Computed values

| crystal | symmetry | system | theory | Sb isomer shift relative to InSb [mm/s] | nuclear quadrupole coupling constant of antimony [mm/s] | principal component of the electric field gradient at the antimony site [×10²¹ V/m²] | asymmetry parameter η of the Sb EFG tensor |
|---|---|---|---|---|---|---|---|
| La5RhSb2 | Pnma | 121Sb Mössbauer spectrum | r2SCAN+rVV10 | 1.44 | 2.54 | -5.80 | 0.24 |